DFT results

* NaAgCdSe2 (space group P3m1), gap: HSE06, wavelength: 589, thickness: 500: r2SCAN with independent particles and HSE06's gap IPA optical dielectric constant 6.59
* Cs2InAlF6 (space group Fm-3m), gap: HSE06, wavelength: 193, thickness: 500: r2SCAN with independent particles and HSE06's gap IPA optical dielectric constant 2.69
* YAgCdP2 (space group P3m1), gap: HSE06, wavelength: 589, thickness: 500: r2SCAN with independent particles and HSE06's gap IPA optical dielectric constant 12.75
* Ba2BiBr (space group R-3m), gap: own, wavelength: 2000, thickness: 500: r2SCAN+rVV10 with independent particles and r2SCAN+rVV10's gap IPA optical dielectric constant 7.51